Calculated properties

| Crystal | Functional | Remark | Result |
|---|---|---|---|
| single Pd atom on freestanding 1T-PtS2 monolayer with one S vacancy in the top S layer | rev-vdW-DF2 on r2SCAN+rVV10 geometries | not checked against measurements | barrier to pass through the sheet from where it lands (from above) 3.54 eV; barrier to pass through the sheet from where it lands (from below) 2.05 eV |
| one Mn atom on free-standing graphene with a Stone-Wales defect | RPBE on r2SCAN+rVV10 geometries | not checked against measurements; assumes that the spin changes freely | barrier to pass through the sheet from where it lands 3.10 eV |
| Sb adatom on suspended single-layer 1H-MoS2 with a single Nb_Mo substitution | HSE06+rVV10 on r2SCAN+rVV10 geometries | not checked against measurements; assumes that the spin changes freely | barrier to pass through the sheet from where it lands 6.13 eV |
| single Pt atom on freestanding graphene containing a C monovacancy at 6% biaxial tension | RPBE on r2SCAN+rVV10 geometries | not checked against measurements; leaving the opening costs more | barrier to pass through the sheet from where it lands 1.13 eV |